## an O vacancy with added F near the interface of monoclinic HfO2(001) on amorphous SiO2, 0.7 Å into the monoclinic HfO2 from interface 1
hybrid DFT (HSE06) results
remark: one site in one model; its rebonding leaves an atom further out short of a bond; this method missed its lab check
thermodynamic transition level ε(+1/-1) referenced to the valence band maximum of monoclinic HfO2: 4.81 eV